BaCaMgTe3 (space group Cmcm), hole carriers by r2SCAN + spin-orbit coupling => Seebeck coefficient S at T = 900 K and doping concentration 1e+18 cm⁻³ 649 μV/K, Seebeck coefficient S at T = 900 K and doping concentration 1e+19 cm⁻³ 452 μV/K, Seebeck coefficient S at T = 900 K and doping concentration 1e+20 cm⁻³ 263 μV/K, Seebeck coefficient S at T = 900 K and doping concentration 1e+21 cm⁻³ 102 μV/K
MoTeSe (space group R3m), at 600 K by r2SCAN+rVV10 => cubic-to-harmonic force ratio in percent at classical thermal displacements 18, 100 × τ_4ph⁻¹/τ_total⁻¹ for heat-carrying modes 5, Wigner coherence term as a percentage of total κ_L 0.00